compound	case	theory	remark	¹⁷O C_Q [MHz]	η (EFG)
amorphous InGaZnO4 of low density (5.24 g/cm³)	O atom (bonded to 2 Ga and 1 Zn; 3.70 Å from the defect) at interstitial H (charge -1; as a hydroxyl; nearest metals Zn at 2.6 Å, In at 2.7 Å, In at 2.7 Å, Ga at 3.0 Å and Ga at 3.3 Å)	DFT-r2SCAN	such values missed their lab check; a learned potential made the glass; metals trap two of the electrons, and in HSE06 such forms are almost never as stable as charge +1; includes a lasting rearrangement of the glass	5.77	0.43